Computed values

According to DD-PBE0 on r²SCAN+rVV10 geometries, perovskite (CaTiO3)_8 containing 6 Ca-site Ba and 6 Ti-site Hf (one quasi-random cell, stress-free, space group P1) (remark: not checked against measurements) has a calculated band gap of 4.89 eV.

At the HSE06 on r²SCAN+rVV10 geometries level, wurtzite Al0.75Sc0.25N with Mg on 2.08% of the cation sites and Hf on 2.08% of the cation sites (stress-free, one quasi-random Al34Sc12HfMgN48 cell, uniform polarization reversal through the layered hexagonal structure) shows a calculated band gap (at the transition state) of 3.17 eV.

At the HSE06 on r²SCAN+rVV10 geometries level, AlN, layered hexagonal, buckling suppressed by constraint, cation-site dopants Sr (8.33%) and Si (8.33%) (stress-free, one quasi-random Al40Sr4Si4N48 cell) (remark: this method missed its lab check) shows a calculated band gap (counting any defect levels) of 3.85 eV.

At the r²SCAN+rVV10 level, magnesium- and tungsten-codoped wurtzite AlN, with 37.5% and 12.5% of cation sites occupied, respectively (stress-free, one quasi-random Al24Mg18W6N48 cell, uniform polarization reversal through the layered hexagonal structure) (remark: an electronic state is unsure; a structure wasn't relaxed in its final electronic state; a structure has almost no gap, so the k-mesh may be too coarse) shows a calculated band gap (at the transition state) of 0.00 eV.

At the HSE06 on r²SCAN+rVV10 geometries level, an untwisted (0°) bilayer of CdCl2 atop SnSe2 with the stacking sequence AbC AbC (sites lettered from the bottom, anions in capitals, strained to a common lattice) (remark: not checked against measurements) shows a calculated band gap of 1.49 eV.

According to DFT (LDA), a SnS2-supported ZrSSe layer (S-Zr-Se upward) in AbC BaC registry (sites lettered from the bottom, anions in capitals, strained to a common lattice) (remark: not checked against measurements) has a calculated band gap of 0.39 eV.

At the DD-PBE0 on r²SCAN+rVV10 geometries level, a rock-salt BaO supercell with 1 of its 16 Ba atoms replaced by Mg (stress-free, space group R3m) (remark: not checked against measurements) shows a calculated band gap of 4.19 eV.

At the HSE06 on r²SCAN+rVV10 geometries level, anatase TiO2 co-doped with 1 Ga and 1 Sb on Ti sites per 16 formula units (lowest arrangement found, stress-free, space group Pm) (remark: not checked against measurements) shows a calculated band gap of 3.82 eV.

At the r²SCAN+rVV10 level, perovskite KNbO3 ((111) film at -2% biaxial strain, space group R3m) (remark: not checked against measurements) shows a calculated band gap of 2.50 eV.

At the DFT-r2SCAN level, the antipolar Pbca phase of HfO2 with Si and Sn substituted on 3.12% and 3.12% of the cation sites, respectively (stress-free, one quasi-random Hf30SiSnO64 cell) (remark: not checked against measurements) shows a calculated band gap (counting any defect levels) of 4.32 eV.

According to HSE06 on r²SCAN+rVV10 geometries, polar orthorhombic (Pca21) HfO2 with Sc on 12.5% of the cation sites and compensating vacancies on 3.12% of the O sites ((001) film at 0% biaxial strain, one quasi-random Hf28Sc4O62 cell, uniform polarization reversal through the tetragonal structure) (remark: the tetragonal structure is distorted) has a calculated band gap (at the transition state) of 5.77 eV.

At the HSE06 on r²SCAN+rVV10 geometries level, a vdW bilayer of In2Te3 with α-In2Se3-type layers stacked AcBbA BcCaB and their four-coordinate sides in contact (sites lettered from the bottom, anions in capitals) (remark: not checked against measurements; a layer's own planes slip at some shifts, so it may keep its form only by symmetry) shows a calculated band gap of 1.05 eV.

According to HSE06 on r²SCAN+rVV10 geometries, polar orthorhombic (Pca21) Hf0.75Zr0.25O2 with Sr on 3.12% of the cation sites and compensating vacancies on 1.56% of the O sites (stress-free, one quasi-random Hf23Zr8SrO63 cell, lowest unconstrained path found for polarization reversal in 32 formula units) has a calculated band gap (at the transition state) of 5.29 eV.

According to optB86b-vdW, a bilayer of SnSSe (S-Sn-Se from the bottom) on SnSSe (Se-Sn-S from the bottom) in AcB CaB stacking (sites lettered from the bottom, anions in capitals) (remark: not checked against measurements) has a calculated band gap of 0.76 eV.

According to r²SCAN+rVV10, AlN, layered hexagonal, buckling suppressed by constraint, cation-site dopants Ca (25%) and Ge (25%) (stress-free, one quasi-random Al24Ca12Ge12N48 cell) (remark: the same calculation in HSE06 missed its lab check) has a calculated band gap (counting any defect levels) of 1.27 eV.

According to HSE06 on r²SCAN+rVV10 geometries, tetragonal ZrO2 (P42/nmc) with Al at 12.5% of cation sites, vacancies on 3.12% of O sites for charge compensation, and the dopants filling adjacent a-normal cation planes of the polar phase in turn (stress-free, Zr28Al4O62 cell) (remark: not checked against measurements) has a calculated band gap (counting any defect levels) of 5.44 eV.